Computed values

According to r²SCAN + SOC, Ta5Ga3 in I4/mcm (r2SCAN structure) has a Fermi velocity averaged over the Fermi surface of 2.98 ×10⁵ m/s. According to LAK, CsC₈ in #191 (r2SCAN-relaxed structure) has a Fermi velocity averaged over the Fermi surface of 6.90 ×10⁵ m/s. At the DFT-r2SCAN level, Ca₂Pd₃Sb₄ in #139 (r2SCAN-relaxed structure) shows a Fermi velocity averaged over the Fermi surface of 6.01 ×10⁵ m/s. According to DFT-r2SCAN, Pt₁₃In₉ in #12 (r2SCAN-relaxed structure, b < c < a) has a Fermi velocity averaged over the Fermi surface of 5.33 ×10⁵ m/s. According to r²SCAN + SOC, LaRh₂Ge₂ in #139 (r2SCAN-relaxed structure) has a Fermi velocity averaged over the Fermi surface of 5.40 ×10⁵ m/s. At the r²SCAN + SOC level, CaCdGe in #189 (r2SCAN-relaxed structure) (remark: its Fermi surface is small, so slight doping could change this greatly) shows a Fermi velocity averaged over the Fermi surface of 4.73 ×10⁵ m/s. According to r²SCAN + SOC, tetragonal YC₂ in #139 (r2SCAN-relaxed structure) has a Fermi velocity averaged over the Fermi surface of 10.5 ×10⁵ m/s. At the DFT-r2SCAN level, Cr3Si-type Nb₃Os (r2SCAN-relaxed structure) shows a Fermi velocity averaged over the Fermi surface of 5.05 ×10⁵ m/s. According to r²SCAN + SOC, L12 TaRh₃ in #221 (r2SCAN-relaxed structure) has a Fermi velocity averaged over the Fermi surface of 6.37 ×10⁵ m/s. According to r²SCAN + SOC, AlB2-type CaGa₂ (r2SCAN-relaxed structure) (remark: the lattice has imaginary phonons at 295 K in one or more functionals) has a Fermi velocity averaged over the Fermi surface of 6.70 ×10⁵ m/s. According to DFT-HSE06, orthorhombic WP₂ (at the r2SCAN equilibrium geometry, lattice constants ordered a < c < b) has a Fermi velocity averaged over the Fermi surface of 4.91 ×10⁵ m/s. According to DFT-HSE06, AlB2-type HfB₂ (r2SCAN-relaxed structure) has a Fermi velocity averaged over the Fermi surface of 11.4 ×10⁵ m/s. At the r²SCAN + SOC level, Pt₃Ga in #127 (r2SCAN-relaxed structure) shows a Fermi velocity averaged over the Fermi surface of 3.36 ×10⁵ m/s. According to LAK, CaGaGe in P63/mmc (r2SCAN structure) has a Fermi velocity averaged over the Fermi surface of 4.61 ×10⁵ m/s. According to DFT-r2SCAN, Y₃Ru in #62 (r2SCAN cell and atomic positions, with b > a > c) has a Fermi velocity averaged over the Fermi surface of 2.50 ×10⁵ m/s. At the DFT-r2SCAN level, LaB₆ in #221 (r2SCAN-relaxed structure) shows a Fermi velocity averaged over the Fermi surface of 10.3 ×10⁵ m/s. At the LAK level, YMg4Cu in Cmmm (r2SCAN structure, axes c < a < b) shows a Fermi velocity averaged over the Fermi surface of 5.46 ×10⁵ m/s. According to DFT-r2SCAN, LuNiSn₄ in #65 (at the r2SCAN equilibrium geometry, lattice constants ordered a < c < b) has a Fermi velocity averaged over the Fermi surface of 7.54 ×10⁵ m/s. According to DFT-r2SCAN, IrPdB in #43 (r2SCAN cell and atomic positions, with b > a > c) has a Fermi velocity averaged over the Fermi surface of 3.82 ×10⁵ m/s. At the LAK level, SrNi2Al9 in P6/mmm (r2SCAN structure) shows a Fermi velocity averaged over the Fermi surface of 6.88 ×10⁵ m/s. According to LAK, BaIn in Cmcm (r2SCAN structure, axes c < a < b) has a Fermi velocity averaged over the Fermi surface of 4.97 ×10⁵ m/s. At the LAK level, ZrAs₂ in #62 (geometry optimized at the r²SCAN level, axis convention b < a < c) shows a Fermi velocity averaged over the Fermi surface of 4.97 ×10⁵ m/s. At the DFT-r2SCAN level, BaMgGe in #129 (r2SCAN-relaxed structure) (remark: its Fermi surface is small, so slight doping could change this greatly) shows a Fermi velocity averaged over the Fermi surface of 4.68 ×10⁵ m/s. According to DFT-HSE06, Nb₇As₄ in #12 (r2SCAN-relaxed structure, b < c < a) has a Fermi velocity averaged over the Fermi surface of 3.63 ×10⁵ m/s. According to DFT-r2SCAN, CaIr₃Si₇ in #167 (r2SCAN-relaxed structure) has a Fermi velocity averaged over the Fermi surface of 4.10 ×10⁵ m/s. According to r²SCAN + SOC, La₇Pd₃ in #186 (r2SCAN-relaxed structure) has a Fermi velocity averaged over the Fermi surface of 2.01 ×10⁵ m/s. At the LAK level, fluorite-type NbH₂ (r2SCAN-relaxed structure) shows a Fermi velocity averaged over the Fermi surface of 5.97 ×10⁵ m/s. At the DFT-HSE06 level, Ba₂Pd in #62 (geometry optimized at the r²SCAN level, axis convention b < a < c) shows a Fermi velocity averaged over the Fermi surface of 3.56 ×10⁵ m/s. At the r²SCAN + SOC level, CoIn₃ in #136 (r2SCAN-relaxed structure) shows a Fermi velocity averaged over the Fermi surface of 4.21 ×10⁵ m/s. At the r²SCAN + SOC level, LaAuGe in P63mc (r2SCAN structure) shows a Fermi velocity averaged over the Fermi surface of 4.05 ×10⁵ m/s. According to DFT-PBEsol, V₂P in #62 (geometry optimized at the r²SCAN level, axis convention b < a < c) has a Fermi velocity averaged over the Fermi surface of 3.08 ×10⁵ m/s. At the DFT-HSE06 level, CrB-type ScSi in #63 (r2SCAN cell and atomic positions, with b > a > c) shows a Fermi velocity averaged over the Fermi surface of 5.92 ×10⁵ m/s.